First-principles data

- initially bare Ge(100), with buckled dimers (p(2×2)), after adsorbing 9.4 I per nm², removal of one surface atom as GeI2(g), 1.28 nm² cell: HSE06//r2SCAN+rVV10 (remark: not checked against measurements; a rebuilt layer, which a real surface needn't reach; an upper bound) removal energy (at the easiest site found, with any ligands taken from the surface) 0.83 eV
- initially clean anatase TiO<sub>2</sub>(001) after adsorption of 7.0 HF/nm², removal of one surface atom as H2O(g), surface unit cell of 1.28 nm²: rev-vdW-DF2//r2SCAN+rVV10 (remark: not checked against measurements; a rebuilt layer, which a real surface needn't reach; an upper bound; the starting surface has a lower form) removal energy (at the easiest site found, with any ligands taken from the surface) 0.95 eV
- O-covered Nb(110) at a coverage of 4.3 O atoms/nm², starting from the clean surface, removal of one surface atom as Nb(g), surface unit cell of 0.92 nm²: rev-vdW-DF2//r2SCAN+rVV10 (remark: not checked against measurements; an upper bound) removal energy (at the easiest site found, with any ligands taken from the surface) 7.99 eV
- initially bare Si0.5Ge0.5(100), with buckled dimers (p(2×2)), after adsorbing 6.5 HF per nm², removal of one surface atom as GeH(g), 1.23 nm² cell: HSE06//r2SCAN+rVV10 (remark: not checked against measurements; a rebuilt layer, which a real surface needn't reach; an upper bound; one random arrangement of the alloy) removal energy (at the easiest site found, with any ligands taken from the surface) 4.58 eV